Calculated properties

compound  space group  functional  result
Ni₉Sn₂Ta  P4/mmm  r²SCAN  number of 5d electrons per tantalum atom in filled states 4.1; occupied Ta 5d band centre relative to E_F -3.85 eV; number of 3d electrons per nickel atom in filled states 8.9; occupied Ni 3d band centre relative to E_F -2.23 eV; number of 5s electrons per tin atom in filled states 1.4; occupied Sn 5s band centre relative to E_F -8.88 eV
As₄Ca₂Na₄Si  Cc  r2SCAN+rVV10  number of 3p electrons per silicon atom in filled states 2.6; number of 4s electrons per arsenic atom in filled states 1.7; DOS-weighted average of E − E_VBM over occupied As 4s states -9.79 eV; number of 4p electrons per arsenic atom in filled states 4.5; DOS-weighted average of E − E_VBM over occupied As 4p states -1.60 eV
Y2HfIr4Ge3  P-4m2  r²SCAN  number of 4s electrons per germanium atom in filled states 1.3; occupied Ge 4s band centre relative to E_F -9.81 eV; number of 4p electrons per germanium atom in filled states 2.9; occupied Ge 4p band centre relative to E_F -4.16 eV
KCeON  R3m  r²SCAN  number of 3p electrons per potassium atom in filled states 5.9; DOS-weighted average of E − E_VBM over occupied K 3p states -13.75 eV; number of 5d electrons per cerium atom in filled states 1.7; DOS-weighted average of E − E_VBM over occupied Ce 5d states -2.19 eV; number of 4f electrons per cerium atom in filled states 1.0; DOS-weighted average of E − E_VBM over occupied Ce 4f states -0.74 eV
C14H16Cl2PtS2  P-1  r2SCAN+rVV10  number of 5d electrons per platinum atom in filled states 8.7; DOS-weighted average of E − E_VBM over occupied Pt 5d states -1.89 eV; number of 2p electrons per carbon atom in filled states 3.1; number of 1s electrons per hydrogen atom in filled states 0.7; DOS-weighted average of E − E_VBM over occupied H 1s states -5.90 eV; number of 3p electrons per sulfur atom in filled states 3.9
B₂O₅Pb₂  P1  r²SCAN  number of 6s electrons per lead atom in filled states 1.8; DOS-weighted average of E − E_VBM over occupied Pb 6s states -5.56 eV; number of 6p electrons per lead atom in filled states 1.0; DOS-weighted average of E − E_VBM over occupied Pb 6p states -2.75 eV; number of 2p electrons per boron atom in filled states 1.1; DOS-weighted average of E − E_VBM over occupied B 2p states -5.59 eV
Ti6VSb  Amm2  r²SCAN  number of 3d electrons per titanium atom in filled states 3.0; occupied Ti 3d band centre relative to E_F -1.30 eV; number of 3d electrons per vanadium atom in filled states 3.8; occupied V 3d band centre relative to E_F -1.35 eV; number of 5s electrons per antimony atom in filled states 1.5; occupied Sb 5s band centre relative to E_F -10.72 eV
SrCu4Ag8  I4/mmm  r²SCAN  number of 3d electrons per copper atom in filled states 9.8; occupied Cu 3d band centre relative to E_F -2.62 eV; number of 4d electrons per silver atom in filled states 9.9; occupied Ag 4d band centre relative to E_F -4.99 eV